a-InGaZnO (In:Ga:Zn = 5:1:6), O atom (of those within 4 Å) whose 1s level changes most at an O vacancy holding one H (charge +1) by LAK ΔSCF on r²SCAN geometries (remark: not checked against measurements; a learned potential made the glass; some sites include a lasting rearrangement of the glass) → O 1s ΔBE spread (1σ over 12 sites) 0.34 eV
amorphous Al2O3 with 7.2 OH per nm², tetrakis(dimethylamido)hafnium adsorbed on a full inhibitor layer of acetic acid (bound by AcOH + OH* → C2H3O2* + H2O; 5.4 per nm²), less one molecule per cell,, 1.11 nm² cell, gas at 10 Pa by transition-state theory on optB88-vdW//r²SCAN+rVV10 (remark: not checked against measurements; one patch of a glass that a learned potential made; the reference layer relaxed to a lower form; the slab has a lower form; with estimated vibrations) → log10 of the equilibrium fractional coverage by the intact molecule at 250 °C, ignoring reactions -8.1
the aqueous oxidation of the Si-H bond of Si(OSiH3)(SiH3)2-H (a cluster model of silicon's native oxide) by H2O2, 3 further explicit waters, etchant at 1 mol/L, multistep oxidation by ωB97M-V/SMD//B3LYP-D4 (remark: this method missed its lab check) → Gibbs free energy of association of the separated reactants into the reactant complex at 25 °C 31.0 kJ mol⁻¹, G_rel of the intermediate (adduct, 25 °C, separated reactants as reference) 78.2 kJ mol⁻¹, Gibbs free energy of TS2 (H–O formation, Si–H and O–O cleavage, H transfer) relative to the separated reactants at 25 °C 128.6 kJ mol⁻¹, ΔG of the product complex vs. separated reactants (25 °C) -416.7 kJ mol⁻¹
nitrogen substituting for oxygen in amorphous InGaZnO4 generated with a cooling rate of 270 K/ps, at an O site originally bonded to Ga at 1.83 Å, Zn at 2.02 Å, In at 2.14 Å, In at 2.21 Å by HSE06 (relaxed in HSE06) (remark: a learned potential made the glass; not checked against measurements, and a related check on crystals missed; one site in one model) → effective correlation energy U_eff -0.03 eV
aqueous Si–N cleavage of the Si(NHSiH3)2F-NHSiH3 cluster model of SiN_x with water as the reactant and HF as the promoter, 3 further explicit waters, etchant at 1 mol/L, associative path by ωB97M-V/SMD//B3LYP-D4 (remark: this method missed its lab check; the change with temperature is unreliable; ωB97M-V's Si-N barriers are far below those from measured etch rates) → overall free-energy barrier ΔG‡ (80 °C, largest climb from the reactants or any earlier minimum, even an off-pathway one) 70.5 kJ mol⁻¹, log10 of the per-bond transition state theory rate in s⁻¹ at 80 °C in 1 M etchant 2.4
aqueous Si(OH)3-H + H2O reaction (Si-H cleavage), 3 further explicit waters, in pure water, associative path by ωB97M-V/SMD//B3LYP-D4 (remark: this method missed its lab check) → gas-phase ΔEel part of the activation Gibbs energy at 25 °C 43.2 kJ mol⁻¹, ΔΔG‡_solv (continuum model, 25 °C) 14.8 kJ mol⁻¹, zero-point component ΔE_ZPE of the Gibbs activation energy at 25 °C 3.1 kJ mol⁻¹, thermal enthalpy contribution to ΔG‡ at 25 °C -4.3 kJ mol⁻¹, entropic component of the activation free energy (−TΔS, 25 °C) 49.1 kJ mol⁻¹
amorphous TiO2 with 4.1 OH/nm², reaction [C6H6N]* + Ti(NMe2)4 → NMe2* + [C6H6N]Ti(NMe2)3 (Ti(NMe2)4 = tetrakis(dimethylamido)titanium) at a full inhibitor layer of aniline (bound by aniline + OH* → C6H6N* + H2O; 2.7 per nm²), less one molecule per cell,, 1.46 nm² cell, gas at 10 Pa by transition-state theory on optB88-vdW//r²SCAN+rVV10 (remark: not checked against measurements; no saddle was found; one patch of a glass that a learned potential made; the products lie above the transition state; with estimated vibrations) → log10 of the net rate per site in s⁻¹ at 150 °C, ignoring competing reactions -0.4, log10 of the net rate per site in s⁻¹ at 250 °C, ignoring competing reactions 2.7, log10 of the net rate per site in s⁻¹ at 350 °C, ignoring competing reactions 2.8
β-Si3N4(0001) (6.0 NH2/nm², 6.0 NH/nm²), N atom (in C4H12NSi; bonded to 2 C and Si; accepting an H bond from N) of the adsorbed product of the step N-H* + SiMe2(NMe2)2 → N-SiMe2(NMe2)* + HNMe2, coverage 0.67 per nm² by HSE06 ΔSCF on r²SCAN+rVV10 geometries (remark: not checked against measurements; the product may have lower forms) → N 1s binding energy shift relative to N bonded to 2 C and one Si in gas-phase SiMe2(NMe2)2 -0.96 eV
Ru (P63/mmc), jump of one solute Mn atom into a neighboring Ru vacancy, 2.7 Å jump with fractional vector 1, 1, 0 by r²SCAN (remark: not checked against measurements) → forward hop barrier 1.25 eV
NH3 adsorption on fluorinated β-Ga2O3(010) (2.9 F_t and 8.7 F_br per nm²), coverage 0.73 per nm², intact by r²SCAN+rVV10 (remark: the surface is metastable, as it has a lower form; a bond of the surface opens) → shortest bond from adsorbate N to surface Ga 1.97 angstrom, N-H(ads)···F hydrogen bond length (shortest, H···F) 1.79 angstrom, largest change in N-H bond length on adsorption 0.016 angstrom
tetragonal (P42/nmc) Hf0.5Zr0.5O2:Ga with Ga at a cation-site fraction of 6.25% and compensating V_O at an O-site fraction of 1.56%, clamped to the polar phase's (111) plane at +2% biaxial strain, in its own lowest orientation, one quasi-random Hf15Zr15Ga2O63 cell by r²SCAN+rVV10 (remark: this method missed its lab check; the tetragonal cell is distorted, and is tetragonal only on average) → film energy relative to the polar orthorhombic phase (Pca2_1) film 3.9 meV per formula unit
diamond cubic silicon (Fd-3m, No. 227), substitutional aluminum neighboring substitutional gallium, charge -1, spin 1/2, about C3v symmetry, nucleus: Si with 3 Si at 2.34 to 2.36 Å and 1 Ga at 2.37 Å, 2.37 Å from the atom with the most spin, mean of 3 alike by PBEsol on HSE06 geometries (remark: the isotropic part lacks core polarization) → Si-29 contact hyperfine constant -2.81 MHz, anisotropic part b of the silicon-29 hyperfine interaction (where A∥ = a + 2b) -3.00 MHz
second transition state for cleavage of the Si–O bond in the SiO2 cluster model Si(OH)2F-OSi(OH)3 by OH⁻ in water, 1 further explicit water, etchant at 1 mol/L, associative path; at this point: Si-O breaks by ωB97M-V/SMD//B3LYP-D4 → WBI of the Si–O bond to the leaving group 0.22, charge of the central Si in Knizia's intrinsic atomic orbital scheme 1.94 e, leaving-oxygen IAO charge -1.07 e
bcc Mo(110)/B/bcc Mo(110) junction with 12.5 B atoms per nm², listed from the bottom up, close-packed rows parallel by r²SCAN + Landauer transport (remark: this method missed its lab check on sharp joins of pure metals; an idealized interface) → Sharvin-corrected specific resistance 1.81 fΩ m², mean reflection coefficient for electrons 67.6 %, area-normalized Landauer conductance 0.3745 ×10¹⁵ S/m²
the reaction SiH3SiH2SiH2* → SiH3SiH2* + SiH2* on Si-terminated IrSi(011) (axes b < a < c) by optB88-vdW//rev-vdW-DF2 (remark: the same calculation in rev-vdW-DF2 missed its lab check; an adsorbate has partly split; a lower path, on which other bonds change too, may exist) → activation energy from the adsorbed reactant 0.65 eV
a free-standing (010) film of 2 cation layers cut from polar orthorhombic (Pca21) HfO2, polar axis c, with 2 H2O taken up on each face per 26 Å² cell by LDA on r²SCAN+rVV10 geometries (remark: not checked against measurements; sensitive to the arrangement of H) → magnitude of the vacuum-level step across the film 0.00 eV
silanol-terminated alpha-quartz SiO2 (0001) surface (9.7 geminal OH/nm²) after a HCl uptake of 5.6 molecules/nm², removal of one surface atom as H2O(g), 1.44 nm² cell by rev-vdW-DF2//r²SCAN+rVV10 (remark: not checked against measurements; an upper bound) → E_removal (easiest site found, any ligands from the surface) 0.83 eV
(Al_Hf, V_O) defect pair at the 180° domain wall parallel to (010) in the polar orthorhombic Pca2₁ phase of Hf0.5Zr0.5O2, with the tetragonal pattern kept and the polar layers in register, cations ordered in planes that alternate along c, charge +1, defect at (0, 0, 0) and (0.25, -0.25, -0.25) of the non-polar parent's cell, 3-fold O site, one defect per 53 Å² of wall by r²SCAN+rVV10 → minimum bond length at Al in the minimum-energy configuration at the domain wall 1.78 angstrom, q_Bader(Al) at the most stable domain-wall site 2.56 e, minimum bond length at Al in the domain where the defect is lowest in energy 1.81 angstrom, AIM charge of Al (Bader partitioning) in the domain of lowest energy 2.59 e
dissociative electron ionisation of an isolated GeF(NH2) molecule giving neutral Ge(NH2), F⁺ and 2 outgoing electrons by PBE0-D3(BJ)//ωB97X-D3(BJ) (remark: not checked against measurements) → thermochemical threshold at 0 K 22.79 eV
α-In2Se3-type In2S3 monolayer, at -1% biaxial strain, uniform polarization reversal at fixed lattice, at the transition state by r²SCAN+rVV10 (remark: not checked against measurements) → distance from 4-fold coordinated indium to the nearest sulfur atom 2.40 angstrom, longest In–S bond length (4-fold coordinated In) 2.52 angstrom, distance from 6-fold coordinated indium to the nearest sulfur atom 2.51 angstrom, longest In–S bond length (6-fold coordinated In) 2.91 angstrom
interstitial O near the interface of amorphous Al2O3 on amorphous InGaZnO4, 1.5 Å into the amorphous InGaZnO4 from interface 1, bonded to 1 O at charge +2, bonded to 1 Al + 1 Ga at charge -2 by HSE (remark: one site in one model; the defect moves or rebonds away from this site; its depth differs with its charge) → net spin moment of the cell at charge -2 0.00 μ_B, length of the shortest bond formed by the O atom, with Al, charge state -2 1.723 angstrom, q_IAO(O), charge state -2 -0.88 e
MoP (P-6m2), neutral Mo vacancy by optB86b-vdW on r²SCAN geometries (remark: not checked against measurements) → E_f (bulk Mo reference) 2.24 eV
gaseous RuF, name: ruthenium monofluoride by binary-encounter-Bethe (BEB) theory on Hartree-Fock orbitals with an ωB97M-V threshold (remark: not checked against measurements; its ionization threshold is unsure; Hartree-Fock's electronic state may differ from DFT's) → total cross section for ionization by electron impact at 70 eV 6.99 Å², total cross section for ionization by electron impact at 100 eV 7.05 Å², total cross section for ionization by electron impact at 200 eV 6.01 Å², total cross section for ionization by electron impact at 500 eV 3.77 Å², total cross section for ionization by electron impact at 1000 eV 2.35 Å²
Zn(C4H5O6)(H2O)4⁺ (aq), octahedral, singlet, ligand bound by 1 alcohol OH and 1 carboxyl O, protonated at alcohol O, carboxyl O and coordinated alcohol O; ligand, in any protonation state: L-tartrate by B3LYP-D4/C-PCM with 12 explicit outer waters → dav(Zn–O_carboxyl) 2.089 angstrom, mean bond length from Zn to the ligand's alcohol OH 2.126 Å, d_avg(Zn–OH₂) 2.139 angstrom, count of donated hydrogen bonds to outer-sphere water 8, total number of HBs accepted from the outer solvating waters 6
gaseous GaCl2(OSiMe3)⁻, doublet, anion of: dichloro(trimethylsiloxo)gallium by ωB97X-D3(BJ) → Ga Hirshfeld charge 0.23 e, least positive Hirshfeld partial charge among the chlorine atoms -0.37 e, most positive stockholder (Hirshfeld) charge of any Cl atom -0.35 e, Hirshfeld charge on the trimethylsiloxo ligand -0.50 e, Hirshfeld ρs(Ga) 0.72, lowest Hirshfeld atomic spin density among the Cl atoms 0.10
Al on Si's site with added H near the interface of nitrided SiO2 on the polar faces of 4H-SiC, 3.1 Å into the 4H-SiC from interface 1, the Si face, (0001), of 4H-SiC against nitrided SiO2 by HSE (remark: one site in one model; not checked against measurements) → binding energy (positive if bound) relative to interstitial H 4.9 Å into the 4H-SiC (Fermi level at the VBM of 4H-SiC) 1.56 eV, binding energy (positive if bound) relative to interstitial H 4.9 Å into the 4H-SiC (Fermi level at mid-gap of 4H-SiC) 1.76 eV, binding energy (positive if bound) relative to interstitial H 4.9 Å into the 4H-SiC (Fermi level at the CBM of 4H-SiC) -0.94 eV
bare Cu(111) versus methylated amorphous SiO2 (a model of SiOCH), with 2.8 Si-CH3 and 1.4 OH per nm², initial uptake of pentakis(dimethylamido)tantalum after the inhibitor acetic acid (100 Pa; a layer with a one-molecule gap in each cell wherever it stays, which leaves SiOCH with none), precursor at 10 Pa by transition-state theory on optB88-vdW//r²SCAN+rVV10 (no better than guessing on published processes) (remark: r2SCAN+rVV10 missed its lab check on sticking probabilities; first steps on ideal surfaces, not a film's selectivity; one patch of a glass that a learned potential made; the limits are for a further step that takes 1 s or no time; the slab may have a lower form; this approach missed its lab check on selectivity; uptake on Cu(111) is rough) → lower limit of log10 of the uptake-rate ratio Cu(111)/SiOCH at 150 °C -15.3, lower limit of log10 of the uptake-rate ratio Cu(111)/SiOCH at 250 °C -13.5, lower limit of log10 of the uptake-rate ratio Cu(111)/SiOCH at 350 °C -12.2, upper limit of log10(R_Cu(111)/R_SiOCH) for uptake at 150 °C -11.6, upper limit of log10(R_Cu(111)/R_SiOCH) for uptake at 250 °C -10.4, upper limit of log10(R_Cu(111)/R_SiOCH) for uptake at 350 °C -9.6
zinc blende boron phosphide (F-43m, No. 216), phosphorus-site oxygen, charge -1, O relaxed off the site, no free-carrier scattering by HSE06 (partly with r²SCAN force constants) + T-matrix and Boltzmann transport (remark: the same calculation in r2SCAN missed its lab check on dopants that give free carriers; from a small supercell, whose images affect the defect strongly) → phononic thermal conductivity at 300 K with 1 × 10¹⁷ defects per cubic centimeter 532 W m⁻¹ K⁻¹, phonon heat conductivity for 1 × 10¹⁸ defects per cubic centimetre at 300 K 500 W m⁻¹ K⁻¹, 300 K lattice thermal conductivity at a defect density of 1E19 cm-3 358 W m⁻¹ K⁻¹, κph (T = 300 K, N_def = 1 × 10²⁰ cm⁻³) 158 W m⁻¹ K⁻¹, phonon heat conductivity for 1 × 10²¹ defects per cubic centimeter at 300 K 52.9 W m⁻¹ K⁻¹
an adlayer of atomic C on Al/Ir-terminated IrAl(110), 1.02 nm² cell by rev-vdW-DF2 (remark: the surface itself rearranges; at best metastable in rev-vdW-DF2) → eΦ at an adsorbate coverage of 7.8 per nm² 5.47 eV, mean Bader charge per adsorbate at 7.8 per nm² -1.15 e
gas-phase DEA pathway of ZrF(OH)2 with ZrF(OH)⁻ as the ionic fragment and OH as the neutral fragment by ωB97M-V//ωB97X-D3(BJ) (remark: not checked against measurements) → thermochemical threshold at 0 K 4.88 eV
aqueous cleavage of the Si-Si bond of Si(OH)-Si at a corner of a ten-atom cage cut from silicon and capped with H, as on a (111) face (a cluster model of silicon) by F⁻, 3 further explicit waters, etchant at 1 mol/L, associative path by r²SCAN-D4/SMD//B3LYP-D4 (remark: this method missed its lab check) → Gibbs free energy of association of the separated reactants into the reactant complex at 25 °C 12.7 kJ mol⁻¹, ΔG of TS1 for Si-F bond formation at 25 °C with respect to the separate reactants 41.4 kJ mol⁻¹, ΔG(INT1, adduct) at 25 °C relative to separated reactants 33.2 kJ mol⁻¹, relative free energy of the bond-cleaved second intermediate bearing a new group on its center (25 °C, sum of isolated reactants set to zero) 52.8 kJ mol⁻¹, G(TS3, H transfer) − G(isolated reactants) at 25 °C 55.2 kJ mol⁻¹, ΔG of the product complex vs. separated reactants (25 °C) -42.0 kJ mol⁻¹
isolated neutral O–Ga diatomic system, lowest electronic state found, relative to the separate atoms by scalar-relativistic MP2 (remark: not checked against measurements) → interatomic potential energy U(r) at r = 1 Å 30.67 eV, interatomic potential energy U(r) at r = 1.1 Å 15.19 eV, interatomic potential energy U(r) at r = 1.2 Å 5.908 eV, interatomic potential energy U(r) at r = 1.3 Å 0.523 eV, interatomic potential energy U(r) at r = 1.4 Å -2.462 eV, interatomic potential energy U(r) at r = 1.5 Å -3.768 eV